Calculated properties

Ga2Al2NSb3 in Pm was studied in GGA-PBEsol, where its mass density equals 5.037 g/cm^3, its mean nearest-neighbour distance equals 2.296 angstrom, its lattice parameter along the a axis equals 6.615 angstrom, its b equals 4.020 angstrom, its unit-cell parameter c equals 7.100 angstrom and its ∠(a, c) of the conventional cell equals 90.81 °.